First-principles data

With RPBE + dilute-defect thermodynamics, we obtain for V_Al in Al₅W in #182 (Al 2d site) (remark: not checked against measurements) an effective formation energy at low temperature (stoichiometric crystal) of 1.73 eV.
With PBEsol + dilute-defect thermodynamics, we obtain for Ti vacancy in Ti5Si3 in P63/mcm (the 6g Ti site) (remark: not checked against measurements) an effective formation energy at low temperature (stoichiometric crystal) of 3.59 eV.
Calculations on Al vacancy in Al3Ni in Pnma (the 8d Al site) with PBEsol + dilute-defect thermodynamics (remark: not checked against measurements) yield an effective formation energy at low temperature (stoichiometric crystal) of 1.61 eV.
Calculations on Alᵢ in Al₂Ca in #227 with RPBE + dilute-defect thermodynamics (remark: not checked against measurements; a host atom left its site as it relaxed) yield an effective formation energy at low temperature (stoichiometric crystal) of 2.84 eV.
Calculations on Au_Al in purple plague in #225 with RPBE + dilute-defect thermodynamics (remark: not checked against measurements) yield an effective formation energy at low temperature (stoichiometric crystal) of 1.15 eV.
Calculations on interstitial Al in Ru2Al3 in I4/mmm with RPBE + dilute-defect thermodynamics (remark: not checked against measurements; a host atom left its site as it relaxed) yield an effective formation energy at low temperature (stoichiometric crystal) of 4.89 eV.
Calculations on W_Si in tungsten disilicide in #139 with RPBE + dilute-defect thermodynamics (remark: not checked against measurements) yield an effective formation energy at low temperature (stoichiometric crystal) of 4.67 eV.
With PBEsol + dilute-defect thermodynamics, we obtain for Si_Ni in trinickel silicide in #221 (remark: not checked against measurements) an effective formation energy at low temperature (stoichiometric crystal) of 1.21 eV.
With PBEsol + dilute-defect thermodynamics, we obtain for Mo on Si's site in Mo5Si3 in I4/mcm (the 8h Si site) (remark: not checked against measurements) an effective formation energy at low temperature (stoichiometric crystal) of 1.22 eV.
Calculations on Si on Rh's site in Rh2Si in Pnma (the 4c Rh site whose nearest neighbor is Si at 2.47 Å) with RPBE + dilute-defect thermodynamics (remark: not checked against measurements) yield an effective formation energy at low temperature (stoichiometric crystal) of 2.56 eV.
With RPBE + dilute-defect thermodynamics, we obtain for Li_Al in Al₃Li in #221 (remark: not checked against measurements; defects are too plentiful for the dilute model) an effective formation energy at low temperature (stoichiometric crystal) of 0.23 eV.
With r²SCAN + dilute-defect thermodynamics, we obtain for V_Ta in tantalum trialuminide in #139 (TiAl3 prototype, Pearson symbol tI8) (remark: not checked against measurements) an effective formation energy at low temperature (stoichiometric crystal) of 1.41 eV.
With r²SCAN + dilute-defect thermodynamics, we obtain for V_Ti in titanium disilicide in #70 (a < b < c) (remark: not checked against measurements) an effective formation energy at low temperature (stoichiometric crystal) of 2.50 eV.
With r²SCAN + dilute-defect thermodynamics, we obtain for Al_Ni in nickel monoaluminide in #221 (remark: not checked against measurements) an effective formation energy at low temperature (stoichiometric crystal) of 2.11 eV.
Calculations on V_Al in Al₈Mo₃ in #12 (Al at 4i, first-shell neighbor Al at d = 2.68 Å, monoclinic angle 101°) with r²SCAN + dilute-defect thermodynamics (remark: not checked against measurements) yield an effective formation energy at low temperature (stoichiometric crystal) of 2.33 eV.
With PBEsol + dilute-defect thermodynamics, we obtain for Si on W's site in W5Si3 in I4/mcm (the 16k W site) (remark: not checked against measurements) an effective formation energy at low temperature (stoichiometric crystal) of 2.08 eV.
With r²SCAN + dilute-defect thermodynamics, we obtain for Al_Os in OsAl in #221 (remark: not checked against measurements) an effective formation energy at low temperature (stoichiometric crystal) of 0.96 eV.
With RPBE + dilute-defect thermodynamics, we obtain for Cu_Al in copper dialuminide in #140 (remark: not checked against measurements) an effective formation energy at low temperature (stoichiometric crystal) of 0.57 eV.
Calculations on V_Si in dizirconium silicide in #140 with PBEsol + dilute-defect thermodynamics (remark: not checked against measurements) yield an effective formation energy at low temperature (stoichiometric crystal) of 2.44 eV.
With PBEsol + dilute-defect thermodynamics, we obtain for Ti_Al in Al₂Ti in #65 (the 4j Al site, with the a axis shorter than b) (remark: not checked against measurements) an effective formation energy at low temperature (stoichiometric crystal) of 1.29 eV.
Calculations on Hfᵢ in hafnium monosilicide in #62 (displacing one Si atom from its lattice site) with r²SCAN + dilute-defect thermodynamics (remark: not checked against measurements) yield an effective formation energy at low temperature (stoichiometric crystal) of 8.15 eV.
With r²SCAN + dilute-defect thermodynamics, we obtain for V_Hf in hafnium disilicide in #63 (remark: not checked against measurements) an effective formation energy at low temperature (stoichiometric crystal) of 0.61 eV.
Calculations on V_Al in Al₃Hf in #139 (Al on 2b sites, Al3Ti prototype (D0_22)) with PBEsol + dilute-defect thermodynamics (remark: not checked against measurements) yield an effective formation energy at low temperature (stoichiometric crystal) of 2.22 eV.
With PBEsol + dilute-defect thermodynamics, we obtain for Pd_Si in palladium monosilicide in #62 (remark: not checked against measurements) an effective formation energy at low temperature (stoichiometric crystal) of 1.60 eV.